crystal	space group	method	result
tetragonal TaNi7P2	I4/mmm	r²SCAN	imaginary part of the dielectric constant due to interband transitions at 0.5 eV 52; imaginary part of the dielectric constant due to interband transitions at 0.75 eV 28; imaginary part of the dielectric constant due to interband transitions at 1 eV 29; imaginary part of the dielectric constant due to interband transitions at 1.25 eV 30; imaginary part of the dielectric constant due to interband transitions at 1.5 eV 43; imaginary part of the dielectric constant due to interband transitions at 2 eV 23
tetragonal Sr2MgPd3Sb4	P-4m2	r²SCAN	imaginary part of the dielectric constant due to interband transitions at 3 eV 9.7; imaginary part of the dielectric constant due to interband transitions at 5 eV 7.7
YAg2Al5	Immm	r²SCAN	imaginary part of the dielectric constant due to interband transitions at 0.5 eV 29; imaginary part of the dielectric constant due to interband transitions at 0.75 eV 36; imaginary part of the dielectric constant due to interband transitions at 1 eV 40; imaginary part of the dielectric constant due to interband transitions at 1.25 eV 39; imaginary part of the dielectric constant due to interband transitions at 1.5 eV 38; imaginary part of the dielectric constant due to interband transitions at 2 eV 32
rhombohedral La3Pt8Sb	R3m	r²SCAN	imaginary part of the dielectric constant due to interband transitions at 3 eV 17; imaginary part of the dielectric constant due to interband transitions at 5 eV 9.5
trigonal Pd2Ga3	P-3m1	r²SCAN	imaginary part of the dielectric constant due to interband transitions at 3 eV 15; imaginary part of the dielectric constant due to interband transitions at 5 eV 6.1
La2Pd2Pt5Sb	P4/mbm	r²SCAN	imaginary part of the dielectric constant due to interband transitions at 0.5 eV 42; imaginary part of the dielectric constant due to interband transitions at 0.75 eV 45; imaginary part of the dielectric constant due to interband transitions at 1 eV 40; imaginary part of the dielectric constant due to interband transitions at 1.25 eV 36; imaginary part of the dielectric constant due to interband transitions at 1.5 eV 30; imaginary part of the dielectric constant due to interband transitions at 2 eV 26
rhombohedral AgSn2Se3S	R-3m	r2SCAN+rVV10	imaginary part of the dielectric constant due to interband transitions at 3 eV 5.0; imaginary part of the dielectric constant due to interband transitions at 5 eV 12
tetragonal Y4CoRh3	P4/mmm	r²SCAN	imaginary part of the dielectric constant due to interband transitions at 0.5 eV 68; imaginary part of the dielectric constant due to interband transitions at 0.75 eV 41; imaginary part of the dielectric constant due to interband transitions at 1 eV 33; imaginary part of the dielectric constant due to interband transitions at 1.25 eV 25; imaginary part of the dielectric constant due to interband transitions at 1.5 eV 20; imaginary part of the dielectric constant due to interband transitions at 2 eV 11
Y4SbS2	Cmcm	r²SCAN	imaginary part of the dielectric constant due to interband transitions at 3 eV 6.3; imaginary part of the dielectric constant due to interband transitions at 5 eV 6.6
tetragonal Ca2CuIn8	P4/mmm	r²SCAN	imaginary part of the dielectric constant due to interband transitions at 3 eV 6.9; imaginary part of the dielectric constant due to interband transitions at 5 eV 4.3
Ba2RhCu	P63/mmc	r2SCAN+rVV10	imaginary part of the dielectric constant due to interband transitions at 0.5 eV 50; imaginary part of the dielectric constant due to interband transitions at 0.75 eV 34; imaginary part of the dielectric constant due to interband transitions at 1 eV 24; imaginary part of the dielectric constant due to interband transitions at 1.25 eV 12; imaginary part of the dielectric constant due to interband transitions at 1.5 eV 11; imaginary part of the dielectric constant due to interband transitions at 2 eV 11
hexagonal YPdCu4	P-6m2	r²SCAN	imaginary part of the dielectric constant due to interband transitions at 0.5 eV 121; imaginary part of the dielectric constant due to interband transitions at 0.75 eV 59; imaginary part of the dielectric constant due to interband transitions at 1 eV 28; imaginary part of the dielectric constant due to interband transitions at 1.25 eV 15; imaginary part of the dielectric constant due to interband transitions at 1.5 eV 11; imaginary part of the dielectric constant due to interband transitions at 2 eV 11
Sr2YPt9	R-3m	r²SCAN	imaginary part of the dielectric constant due to interband transitions at 0.5 eV 77; imaginary part of the dielectric constant due to interband transitions at 0.75 eV 48; imaginary part of the dielectric constant due to interband transitions at 1 eV 41; imaginary part of the dielectric constant due to interband transitions at 1.25 eV 36; imaginary part of the dielectric constant due to interband transitions at 1.5 eV 37; imaginary part of the dielectric constant due to interband transitions at 2 eV 20
tetragonal NiPt5Ag2	I4/mmm	r²SCAN	imaginary part of the dielectric constant due to interband transitions at 0.5 eV 119; imaginary part of the dielectric constant due to interband transitions at 0.75 eV 81; imaginary part of the dielectric constant due to interband transitions at 1 eV 70; imaginary part of the dielectric constant due to interband transitions at 1.25 eV 42; imaginary part of the dielectric constant due to interband transitions at 1.5 eV 33; imaginary part of the dielectric constant due to interband transitions at 2 eV 22
tetragonal Ba2MgPt3Ge4	P-4m2	r²SCAN	imaginary part of the dielectric constant due to interband transitions at 3 eV 6.4; imaginary part of the dielectric constant due to interband transitions at 5 eV 6.6
beta-NiZn	Pm-3m	r²SCAN	imaginary part of the dielectric constant due to interband transitions at 3 eV 5.4; imaginary part of the dielectric constant due to interband transitions at 5 eV 7.6
orthorhombic Mg5ZrPd6	Immm	r²SCAN	imaginary part of the dielectric constant due to interband transitions at 0.5 eV 83; imaginary part of the dielectric constant due to interband transitions at 0.75 eV 65; imaginary part of the dielectric constant due to interband transitions at 1 eV 38; imaginary part of the dielectric constant due to interband transitions at 1.25 eV 30; imaginary part of the dielectric constant due to interband transitions at 1.5 eV 20; imaginary part of the dielectric constant due to interband transitions at 2 eV 14
orthorhombic Y2AlGe2	Immm	r²SCAN	imaginary part of the dielectric constant due to interband transitions at 0.5 eV 33; imaginary part of the dielectric constant due to interband transitions at 0.75 eV 17; imaginary part of the dielectric constant due to interband transitions at 1 eV 15; imaginary part of the dielectric constant due to interband transitions at 1.25 eV 18; imaginary part of the dielectric constant due to interband transitions at 1.5 eV 19; imaginary part of the dielectric constant due to interband transitions at 2 eV 17
tetragonal ScNi4Sn6	I-42m	r²SCAN	imaginary part of the dielectric constant due to interband transitions at 0.5 eV 88; imaginary part of the dielectric constant due to interband transitions at 0.75 eV 46; imaginary part of the dielectric constant due to interband transitions at 1 eV 28; imaginary part of the dielectric constant due to interband transitions at 1.25 eV 19; imaginary part of the dielectric constant due to interband transitions at 1.5 eV 16; imaginary part of the dielectric constant due to interband transitions at 2 eV 26
Cu4As	I4/m	r²SCAN	imaginary part of the dielectric constant due to interband transitions at 3 eV 12; imaginary part of the dielectric constant due to interband transitions at 5 eV 6.8
tetragonal Ca5Au2Sn	I4/mcm	r²SCAN	imaginary part of the dielectric constant due to interband transitions at 0.5 eV 88; imaginary part of the dielectric constant due to interband transitions at 0.75 eV 43; imaginary part of the dielectric constant due to interband transitions at 1 eV 21; imaginary part of the dielectric constant due to interband transitions at 1.25 eV 12; imaginary part of the dielectric constant due to interband transitions at 1.5 eV 12; imaginary part of the dielectric constant due to interband transitions at 2 eV 15
trigonal Co3Be2Si	P-3m1	r²SCAN	imaginary part of the dielectric constant due to interband transitions at 0.5 eV 21; imaginary part of the dielectric constant due to interband transitions at 0.75 eV 16; imaginary part of the dielectric constant due to interband transitions at 1 eV 16; imaginary part of the dielectric constant due to interband transitions at 1.25 eV 18; imaginary part of the dielectric constant due to interband transitions at 1.5 eV 18; imaginary part of the dielectric constant due to interband transitions at 2 eV 19
monoclinic Ca3Cu7Si4	C2/m	r²SCAN	imaginary part of the dielectric constant due to interband transitions at 3 eV 11; imaginary part of the dielectric constant due to interband transitions at 5 eV 6.3
Ni4CdP3	Imm2	r²SCAN	imaginary part of the dielectric constant due to interband transitions at 3 eV 12; imaginary part of the dielectric constant due to interband transitions at 5 eV 9.7